First-principles data

According to HISS, C₅Mo₂Si₃ (No. 160) (-0.5% uniaxial strain parallel to [0001]) has a theoretical band gap of 0.0 eV.
At the GGA-PBEsol level, Au₄V (No. 139) (+3% (001) biaxial strain) shows a lowest optical phonon at the zone centre (negative if imaginary) of 57.33 cm⁻¹.
According to GGA-PBEsol, Al₃Bi₄GaO₁₂ (No. 2) has a static dielectric constant of 208.
At the GGA-PBEsol level, Pt₅Ru (No. 12) shows a bulk modulus of 298 GPa.
At the GGA-PBEsol level, RhCuTe4 (P2/m) (+0.8% uniaxial strain along [100]) (remark: without LO-TO splitting) shows a highest zone-center phonon frequency of 215 cm-1.
According to HSE, FrInSe₂ (No. 166) has a theoretical smallest direct gap of 1.751 eV and a hole mass (harmonic mean over directions) of 0.578 m_e.
At the r²SCAN+SOC level, HfO₄Si (No. 141) (-1% (100) biaxial strain) shows a theoretical smallest direct gap of 6.432 eV.
At the WC level, AgH₆Rb₂Rh (No. 164) shows a lowest optical phonon at the zone centre (negative if imaginary) of 15.67 cm⁻¹.